DFT results

the hafnium germanide Hf<sub>2</sub>Ge (space group I4/mcm) (+1.5% shear strain between [001] and [110]) was studied in HSE (remark: without LO-TO splitting), where its highest optical phonon frequency at Γ equals 252 1/cm. Within r2SCAN+rVV10, SnNbS<sub>3</sub>Se (space group P3m1) is found to have a formation enthalpy of -0.8 eV per atom. Within vdW-DF3-opt1, intermetallic LaCu<sub>4</sub>In (space group F-43m) (+2% biaxial strain in the (001) plane) is found to have a frequency of the lowest Γ-point optical mode (negative values denote imaginary frequencies) of 96.29 1/cm. Within r²SCAN, Ba4AsCl5 (space group Immm) (remark: without LO-TO splitting) is found to have a highest optical phonon frequency at Γ of 186 1/cm. intermetallic SrAl<sub>2</sub> (space group I4<sub>1</sub>/amd) was studied in GGA-PBEsol, where its electronic DOS in a window of about ±0.2 eV centered on the Fermi energy equals 0.642 states/eV per atom, its direction-averaged Drude plasma frequency equals 4.068 eV, its bare in-plane plasma frequency ω<sub>p</sub>,ab equals 4.341 eV, its c-axis unscreened plasma energy equals 3.458 eV, its direction-averaged ρλ equals 15.63 10⁻¹⁶ Ω m² and its ρλ figure of merit for basal-plane transport equals 13.41 10⁻¹⁶ Ω m². ordered ScP<sub>0.25</sub>As<sub>0.75</sub> (space group Cmmm) (-1.5% uniaxial strain along [010]) was studied in r²SCAN, where its longest As bond length in the first coordination shell equals 2.751 Å and its average strain perpendicular to the loading direction equals 0.225 %. MgZnGeO<sub>4</sub> (space group Imma) was studied in SevenNet-l3i5 (machine-learned potential), where its G<sub>VRH</sub> equals 75.57 GPa, its Hill-averaged Young's modulus equals 196.1 GPa, its Γ-point frequency of the computational cell's topmost phonon branch equals 701.0 1/cm, its mixing energy relative to Mg<sub>2</sub>GeO<sub>4</sub> and Zn<sub>2</sub>GeO<sub>4</sub> in the Fd-3m structure equals -2.303 meV/atom, its ν<sub>VRH</sub> equals 0.297 and its isotropic aggregate V<sub>P</sub> equals 7.196 km/s. BeInAlSe<sub>3</sub>S (space group P1) was studied in GGA-PBEsol, where its electron band mass equals 0.19 m_e. intermetallic RhAl (space group Cmme) was studied in GGA-PBEsol, where its cell volume per atom equals 14 Å3/atom. ordered Si<sub>0.5</sub>Sn<sub>0.25</sub>Ge<sub>0.25</sub> (space group Cc) (+1% uniaxial strain along [001]) was studied in HSEsol, where its calculated minimum direct band gap equals 0.999 eV, its ΔE vs. the undeformed cell equals 0.983 meV/atom and its σ<sub>uniaxial</sub> (tensile > 0) equals 1.340 GPa. NaLiAu<sub>2</sub>Pb<sub>2</sub>Te<sub>4</sub> (space group P2) (-3% uniaxial strain along [100], other dimensions held) was studied in PET-OMat-S (machine-learned potential) (remark: without LO-TO splitting), where its highest optical phonon frequency at Γ equals 208 1/cm. Within HSE, B5N2Sb2As (space group Cm) is found to have an electronic DOS in a window of about ±0.4 eV centered on the Fermi energy of 0.035 states/eV per atom. Within SevenNet-0 (machine-learned potential), the titanium niobium carbide TiNbC (space group R-3m) is found to have a formation enthalpy of -0.7 eV per atom. Hf2GaAl (space group Fm-3m) was studied in DFT-LDA, where its electronic DOS in a window of about ±0.2 eV centered on the Fermi energy equals 1.054 states/eV per atom and its mean Fermi speed equals 4.298 10⁵ m/s. Within r²SCAN, Rb2PdF2I2 (space group Pmm2) (remark: without LO-TO splitting) is found to have a highest optical phonon frequency at Γ of 387 1/cm. Within HSE, intermetallic Ca<sub>2</sub>RhCuGa (space group Imm2) (at 1 GPa) is found to have an electronic DOS in a window of about ±0.2 eV centered on the Fermi energy of 0.367 states/eV per atom.